HfNbN2 in P4/mmm, #123 by LDA (remark: doubtful) → avg. Fermi velocity vF 8.525 10⁵ m/s
Heusler Co2VSi by LDA (remark: doubtful) → avg. Fermi velocity vF 1.871 10⁵ m/s, DOS spin polarization near EF -18.42 %
Eu2HgIn in Fm-3m by PBEsol → avg. Fermi velocity vF 2.600 10⁵ m/s, largest single-site spin moment (m_max) 6.755 Bohr magnetons
face-centered cubic silver by WC → avg. Fermi velocity vF 14.30 10⁵ m/s
ZrN in P63/mmc, +1.5% uniaxial strain along [11-20] by PBEsol (remark: doubtful) → avg. Fermi velocity vF 4.733 10⁵ m/s
MnNiBi2 in P-3m1, #164 by PBEsol (remark: doubtful) → avg. Fermi velocity vF 4.795 10⁵ m/s
Ti3Zn in Pm-3m, #221, on the lattice of Ti3Au by PBE → avg. Fermi velocity vF 1.836 10⁵ m/s, Hill-averaged shear modulus GH 48.03 GPa, modulus of elasticity (Hill average) 123.3 GPa, elastic stiffness constant C11 149.3 GPa, elastic stiffness constant C12 68.20 GPa, elastic stiffness constant C44 53.78 GPa
Ag2CuAl in P3m1, #156 by PBE+D3 (remark: doubtful) → avg. Fermi velocity vF 9.422 10⁵ m/s
Nb2SiS in Imm2 by PW91 → avg. Fermi velocity vF 3.175 10⁵ m/s
LaErPAs in R3m, #160 by PBE → avg. Fermi velocity vF 1.220 10⁵ m/s, largest single-site spin moment (m_max) 2.728 Bohr magnetons
Fe3Al in Fm-3m, at 12 GPa by PBEsol → avg. Fermi velocity vF 2.433 10⁵ m/s, largest single-site spin moment (m_max) 2.309 Bohr magnetons [experiment: Fe3Al (D03, Fm-3m) at ambient pressure: ordered moment 2.14 μB (for Fe, the other Fe site, not Fe1)]
niobium-tin in Pm-3m, #221, -1.5% biaxial strain in the (111) plane, other dimensions held by PBE (remark: doubtful) → avg. Fermi velocity vF 3.073 10⁵ m/s
ordered Hf0.5Ti0.5Si0.5Ge0.5 in Pmmm, #47 by PBEsol (remark: doubtful) → avg. Fermi velocity vF 3.760 10⁵ m/s
tantalum nitride in P63/mmc, #194 by SCAN (remark: doubtful) → avg. Fermi velocity vF 5.653 10⁵ m/s
TaSn in P-3m1, #164 by BLYP → avg. Fermi velocity vF 3.772 10⁵ m/s
PbSb in P4/mmm, #123 by PBE (remark: doubtful) → avg. Fermi velocity vF 10.83 10⁵ m/s
YAlAs2 in P4/mmm, on the lattice of ScAlAs2 by r²SCAN+rVV10 → avg. Fermi velocity vF 6.942 10⁵ m/s
EuMnO2 in R-3m, #166, +2% biaxial strain in the (0001) plane by r2SCAN (remark: not the ground state) → avg. Fermi velocity vF 1.395 10⁵ m/s, largest single-site spin moment (m_max) 6.454 Bohr magnetons
RhMn in Pm-3m, #221 by PBE (remark: doubtful) → avg. Fermi velocity vF 3.622 10⁵ m/s
L12 Fe3Ni, -3.6% biaxial strain in the (111) plane by revTPSS (remark: doubtful) → avg. Fermi velocity vF 2.752 10⁵ m/s
InGaNSb in P3m1 by r2SCAN (remark: doubtful) → avg. Fermi velocity vF 4.349 10⁵ m/s
yttrium monotelluride in Fm-3m, #225, on the lattice of LaTe by PBE (remark: doubtful) → avg. Fermi velocity vF 6.386 10⁵ m/s
HgGaTe2 in R-3m, #166, on the lattice of InGaTe2 by PBEsol → avg. Fermi velocity vF 9.994 10⁵ m/s, ħω_p (directional average) 5.309 eV, ħω_p,ab 5.354 eV, ħω_p,c 5.219 eV, direction-averaged ρλ 20.39 10⁻¹⁶ Ω m², basal-plane resistivity scaling figure of merit (ρ0λ) 19.90 10⁻¹⁶ Ω m²
Ba in P63/mmc by PBE (remark: doubtful) → avg. Fermi velocity vF 1.864 10⁵ m/s